Computed values

According to HSE, AgZr2Hf (P4/mmm) has a mean density of states in a window of roughly ±0.2 eV centred on E_F of 0.561 states/eV per atom and an average Fermi velocity of 3.362 10⁵ m/s.
At the LDA level, MoRuCo (P63/mmc) shows an enthalpy of formation of -0.1 eV per atom.
According to MS2, PbCd2SeTe2 (P3m1) (remark: doubtful: it includes the strain energy of another functional's geometry) has an enthalpy of formation of -0.3 eV per atom.
According to rSCAN, CsMg2Cd2As3 (Pmmm) has a harmonic average of the effective mass of holes over crystal directions of 0.333 m₀.
According to SCAN+rVV10, Al4Pd5Y (P4/mmm) (remark: doubtful) has a mean density of states in a window of roughly ±0.2 eV centred on E_F of 0.367 states/eV per atom.
At the r2SCAN+rVV10 level, PdMoTe4 (Cm) shows a Mo-site bond length averaged over the 6 nearest neighbours of 2.732 angstrom.
According to PBEsol+SOC, CuPtCo2 (Pmmm) has a magnetic moment per atom of 0.9 Bohr magnetons per atom.
At the rev-vdW-DF2 level, SeO3 (selenium trioxide) (Cmcm) shows a calculated band gap of 1.8 eV.
At the HSE06+D3(BJ) level, H2Mg2O3 (P-3m1) shows a calculated band gap of 5.6 eV.
At the GGA-PBEsol level, In5BP2As4 (P4mm) shows an enthalpy of formation of 0.2 eV per atom.
According to PET-OMat-S (machine-learned potential), RhPt3Nb4 (Pmmm) has a polycrystalline shear modulus in the Voigt-Reuss-Hill approximation of 105.4 GPa, a VRH Young's modulus of 272.3 GPa, a VRH Poisson's ratio of 0.292, a longitudinal acoustic velocity (polycrystalline average) of 5.165 km/s, a v_t (polycrystal) of 2.800 km/s and a Θ_D (elastic) of 366.4 K.
At the LDA level, C9H7N3OS (P-1) (remark: doubtful) shows an average electron effective mass of 4.76 m₀.
According to WC, RhInF6 (R-3) has a calculated band gap of 1.4 eV.
At the GGA-PBEsol level, anti-K2NiF4-type K4OBr2 (+3% uniaxial strain along [110], other dimensions held) (remark: doubtful) shows a harmonic average of the effective mass of holes over crystal directions of 1.499 m₀.
At the HSE level, AgTiGe2 (P4/nmm) shows an enthalpy of formation of -0.2 eV per atom.
At the GGA-PBEsol level, SnCoMg (P4/nmm) (on the lattice of MgCoGe) shows a mean density of states in a window of roughly ±0.2 eV centred on E_F of 0.463 states/eV per atom, an elastic stiffness c11 of 254.4 GPa, an elastic stiffness c12 of 142.8 GPa, an elastic stiffness c13 of 94.21 GPa, an elastic stiffness c33 of 258.6 GPa and an elastic stiffness c44 of -6.33 GPa.
According to LAK, Cu2YMg (P6_3/mmc) (at 10 GPa) has a mean density of states in a window of roughly ±0.2 eV centred on E_F of 0.665 states/eV per atom.
At the WC level, PbAlNi (F-43m) shows an elastic stiffness c44 of 31.28 GPa, a VRH Poisson's ratio of 0.328, a longitudinal acoustic velocity (polycrystalline average) of 4.032 km/s, a v_t (polycrystal) of 2.041 km/s and a Θ_D (elastic) of 257.5 K.
According to HSE03, W2ZnLa2Sr2O12 (R-3) has a calculated minimum direct band gap of 4.501 eV.
According to r²SCAN, Al3CoW2 (R-3m) (+3% biaxial strain in the (0001) plane) has an a of 5.131 angstrom, a unit-cell parameter c of 11.18 angstrom, a crystal density of 9.918 g/cm3, a ⟨d_NN⟩ of 2.469 angstrom, a shortest W nearest-neighbour distance of 2.646 angstrom and a maximum distance from W to its first-shell neighbors of 3.154 angstrom.
At the SCAN level, TaTlF8 (Amm2) shows a median optical transition energy of 9.421 eV.
At the GGA-PBEsol level, In7NP3As3 (R3m) shows an enthalpy of formation of -0.1 eV per atom.
At the LDA level, ordered GaSb0.25As0.75 (Cm) shows an average volume per atom of 24 Å³/atom.
At the HSE06+D3 level, C2H6Mg (P21/c) shows a crystal density of 1.208 g/cm3, a ⟨d_NN⟩ of 1.216 angstrom, an a of 6.760 angstrom, a b-axis lattice constant of 7.456 angstrom, a unit-cell parameter c of 6.525 angstrom and a conventional-cell β of 114.7 degrees.
At the HSE level, Au2ZnSiSe2Te2 (C2) shows an average electron effective mass of 0.19 m₀.
According to HSE, MnCo2La6 (P-31m) has a calculated band gap of 0.0 eV.
According to r²SCAN, Fe7Pb (I4/mmm) has a magnetic moment per atom of 2.3 Bohr magnetons per atom.
At the PET-OMat-S (machine-learned potential) level, HgIn4P4Te (R3m) shows an elastic stiffness c44 of 19.94 GPa, a VRH Poisson's ratio of 0.292, a longitudinal acoustic velocity (polycrystalline average) of 3.953 km/s, a v_t (polycrystal) of 2.142 km/s and a Θ_D (elastic) of 233.8 K.
At the GGA-PBEsol level, Zn2PbO3 (Immm) (on the lattice of BaZn2O3) shows a polycrystalline shear modulus in the Voigt-Reuss-Hill approximation of 38.67 GPa, a VRH Young's modulus of 103.9 GPa, a VRH Poisson's ratio of 0.343, a longitudinal acoustic velocity (polycrystalline average) of 4.452 km/s and a v_t (polycrystal) of 2.176 km/s.
According to GGA-PBEsol, MnScCl5 (C2/c) (spins up-up-down-down) has a largest atomic spin magnetic moment of 4.080 Bohr magnetons and a ΔE vs. the calculation with initially parallel spins of -2.552 meV per Mn atom.
According to LDA, Pd3Sc2Y (P4/mmm) (at 5 GPa) has a mean density of states in a window of roughly ±0.2 eV centred on E_F of 0.679 states/eV per atom.
According to rev-vdW-DF2, AlSCl (P2_1/m) has a polycrystalline shear modulus in the Voigt-Reuss-Hill approximation of 10.03 GPa, a VRH Young's modulus of 24.98 GPa and a VRH Poisson's ratio of 0.245.